Computed values

[DSH] Na6OSe2 (P-3m1): theoretical direct band gap = 3.644 eV
[PBEsol] LiNbOsPb (F-43m), on the lattice of LiNbOsSn: lowest zone-center optical phonon frequency (negative if imaginary) = 162.6 cm-1, average ε_∞ = 27.11, static refractive index n(0) averaged over directions = 5.206, birefringence (n_e − n_o) = 0.000
[PET-OMAD-S (machine-learned potential)] rhombohedral Cu3VO3Te (R3m, no. 160): K_0 = 51 GPa
[HSE06] ZrAuIn (F-43m), on the lattice of TiAuIn: theoretical electronic band gap = 0.76 eV